According to PBE0-D3(BJ), the gas-phase reaction Sc(SMe)3 → Sc(SMe)2 + SMe has a Sc-L bond length in the reactant (L = leaving ligand, bound through S) of 2.393 angstrom, an overall Wiberg-Mayer bond order between the leaving ligand and the rest of the complex of 0.93, a relaxed force constant of the dissociating bond of 162 N/m, a q_Bader(LG), reactant (LG = leaving group) of -0.63 e and a vertical bond dissociation energy, electronic energy only of 384 kJ/mol. According to PBE0-D3(BJ), the gas-phase reaction ScCp2(SMe) → ScCp2 + SMe has a Sc-L bond length in the reactant (L = leaving ligand, bound through S) of 2.427 angstrom, an overall Wiberg-Mayer bond order between the leaving ligand and the rest of the complex of 0.91, a relaxed force constant of the dissociating bond of 147 N/m, a q_Bader(LG), reactant (LG = leaving group) of -0.65 e and a vertical bond dissociation energy, electronic energy only of 372 kJ/mol.